Calculated properties

B3 beryllium telluride, at 0.5 GPa; GW (G0W0 from PBE); calculated band-gap energy 2.80 eV; vs experiment: BeTe (zinc blende, F-43m) at ambient pressure: band gap 2.8 eV (300 K, indirect, optical reflection)
tetragonal ordered Mg0.75Zn0.25O (P4/mmm), -2.4% isotropic strain within the (001) plane; GGA-PBEsol; calculated band-gap energy 2.57 eV
alpha-lithium antimonide; GW (G0W0 from PBEsol); calculated band-gap energy 1.11 eV; vs experiment: band gap 1.0 eV (hexagonal, n-type)
antifluorite Na2Se (Fm-3m); GGA-PBEsol; calculated band-gap energy 1.99 eV